First-principles data

We ran MACE-MPA-0 (machine-learned potential) on Fe5Ga2Sn (I4/mmm) (remark: doubtful: it relaxed to a cell whose proportions differ from the given one's by over 8%) and found that its bulk modulus K is 138 GPa.

We ran r2SCAN+rVV10 on BiGe6As (R3m) (remark: doubtful: it includes the strain energy of another functional's geometry) and found that its formation energy per atom is 0.37 eV atom⁻¹.

When Ni3AuIn5Sn3 (Cm) is calculated with SevenNet-0 (machine-learned potential), the bulk modulus K is 75 GPa.

We ran G0W0+BSE on C6H8B2O4 (P-1) and found that its binding energy E_bind of the lowest momentum-direct exciton is 1.492 eV, its lowest optically allowed excitonic transition energy is 4.408 eV and its refractive index at λ = 589 nm from the Bethe–Salpeter equation is 1.741.

When In2Al2As3Sb (R3m) is calculated with GGA-PBEsol, the formation energy per atom is -0.21 eV atom⁻¹.

We ran GGA-PBEsol on Ti2MnPt2CuIn2 (P-4m2) (on the lattice of Ti2MnPt2CuAl2) and found that its D(E) averaged from about 0.2 eV below to about 0.2 eV above E_F is 0.549 states/eV per atom, its isotropic shear modulus μ (Hill approximation) is 54.39 GPa, its isotropic Young's modulus in the Voigt–Reuss–Hill (VRH) scheme is 153.3 GPa, its elastic modulus C11 is 415.8 GPa, its elastic modulus C12 is 152.3 GPa and its elastic modulus C13 is 278.6 GPa.

We ran r²SCAN on MgGeZn2O4 (I-42m) and found that its formation energy per atom is -1.67 eV atom⁻¹.

We ran DD-r2SCANH on LaF2I (R-3m) and found that its calculated lowest direct bandgap is 5.804 eV.